compound & symmetry & theory & remark & result \\
\hline
RbNbOI4 & C2 & r2SCAN+rVV10 & - & average Bader volume of Rb 27.4 Å3; average Bader volume of Nb 12.8 Å3; average Bader volume of O 15.7 Å3; average Bader volume of I 45.5 Å3 \\
CaFe$_{3}$Ge$_{2}$ (calcium iron germanide) & P6$_{3}$/mmc & r2SCAN & - & σ$_{abs}$/V for a small spherical nanoparticle in water at λ = 400–700 nm 21 μm²/μm³; σ$_{abs}$/V for a small spherical nanoparticle in water at λ = 700–1350 nm 6.8 μm²/μm³ \\
HfSe$_{3}$ (hafnium triselenide) & P2$_{1}$/m & r2SCAN+rVV10 & - & electric field gradient (EFG) V$_{zz}$ at hafnium nuclei 3.88 ×10²¹ V/m²; hafnium electric field gradient (EFG) asymmetry parameter 0.38; absolute value of eQV_zz/h at the hafnium nucleus 317 MHz; highest-frequency Hf NQR line 66.8 MHz \\
RuIr2Ga3 & Cmmm & r2SCAN & - & number of 4d electrons per ruthenium atom in filled states 7.5; ruthenium 4d band centre (filled states only, Fermi level at zero) -2.31 eV; number of 5d electrons per iridium atom in filled states 8.1; iridium 5d band centre (filled states only, Fermi level at zero) -3.20 eV; number of 4s electrons per gallium atom in filled states 1.0; gallium 4s band centre (filled states only, Fermi level at zero) -8.16 eV \\
Tl2SmTbS4 & P2/m & r2SCAN+rVV10 & 4f levels left out & convex hull distance ΔE$_{hull}$ 1 meV per atom; crystal density 6.66 g/cm³; ΔH$_{f}$ (incl. SOC) -1.684 eV per atom \\
Nb$_{4}$FeBi$_{2}$ intermetallic & I4/mcm & r2SCAN & - & average partial charge on niobium by Bader partitioning 0.62 e; average partial charge on iron by Bader partitioning -0.78 e; average partial charge on bismuth by Bader partitioning -0.85 e \\
MgMoF$_{5}$ (magnesium molybdenum fluoride) & P2$_{1}$/c & r2SCAN+U shifted to the HSE06 gap & - & n$_{∞}$ 1.52; optical dielectric constant 2.33; refractive index at a wavelength of 589 nm 1.54; long-wavelength refractive-index anisotropy 0.013; optical anisotropy Δn (589 nm) 0.013; Abbe's number 57 \\
KHBr & C2/m & r2SCAN+rVV10 & - & conduction-band density-of-states effective mass 1.3 m₀; 300 K effective density of conduction-band states N$_{C}$ 3.7e+19 cm^-3; ΔE to next CB 1.21 eV; m$_{h}$ 2.3 m₀; valence band DOS mass 2.8 m₀; hole effective density of states (Nv) at 300 K 1.2e+20 cm^-3 \\
Pt12AgIn3 & P4/mmm & r2SCAN & - & E$_{f}$ -0.31 eV per atom \\
Sr$_{2}$AcRuO$_{6}$ (strontium actinium ruthenium oxide) & P2$_{1}$/c & r2SCAN & - & magnetization M 0.00 μB per atom \\
Rb3TlU2Te6 & C2/m & r2SCAN+rVV10 shifted to the HSE06 gap & - & refractive index (589 nm, 30° from c) 2.60; refractive index at 589 nm for light polarized at 13° to b 3.03; 589 nm refractive index along an indicatrix axis inclined at 46° to a 3.12 \\
Zr$_{2}$Ta$_{4}$Zn$_{3}$C$_{3}$ (zirconium tantalum zinc carbide) & C2/c & r2SCAN & - & Zr-4d N(E$_{F}$) per eV per Zr atom 0.85; Ta-5d N(E$_{F}$) per eV per Ta atom 0.64; Zn-3d N(E$_{F}$) per eV per Zn atom 0.019; C-2p N(E$_{F}$) per eV per C atom 0.083 \\